| Crystal | Space group | Functional | Result |
|---|---|---|---|
| KEu(NH2)4 | C2/c | r²SCAN | hole effective mass at 9 degrees from the crystallographic a direction 4.6 mₑ; m*h,b 24 mₑ; effective mass of holes at 9° to the ab-plane normal 28 mₑ |
| AlFrH4 | I4_1/amd | r²SCAN | hole eff. mass (ab plane) 2.5 mₑ; effective mass of holes in the c direction 2.6 mₑ |
| O4SiV2 | Pnma | r2SCAN+U | m*h,b 7.2 mₑ; effective mass of holes in the c direction 8.3 mₑ |
| F6InRh | C2/m | r2SCAN+rVV10 | hole mass mh at 13 degrees from [10−1] 5.6 mₑ; hole mass mh at 14 degrees from [101] 13 mₑ |
| Ba2FeS3 | Pnma | r2SCAN+rVV10 | effective mass of holes in the c direction 7.0 mₑ; effective mass of holes in the a direction 11 mₑ; m*h,b 15 mₑ |
| BBr12Ce7 | R-3 | r2SCAN+U | effective mass of holes in the c direction 1.3 mₑ |
| C5H13N3O5 | P21 | r2SCAN+rVV10 | effective mass of holes in the a direction 29 mₑ; m*h,b 38 mₑ |
| Ag2SbSe4Y | P2/m | r²SCAN | effective mass of holes at 19° to the c-axis 0.089 mₑ; hole effective mass at 19 degrees from the direction perpendicular to the bc plane 0.51 mₑ; m*h,b 0.67 mₑ |